Compound, Symmetry, Theory, Result
VSe2O6, P21/c, r²SCAN+U, "ratio of bulk modulus to shear modulus 1.45; compressional wave velocity 4.04 km/s; transverse sound velocity 2.42 km/s; mean acoustic wave velocity 2.68 km/s; Debye temperature (ΘD) 324 K; κph,min 0.81 W m-1 K-1"
SrAuSn2, P21/m, r2SCAN, mean imaginary part of the interband dielectric function from 800 to 2500 nm 25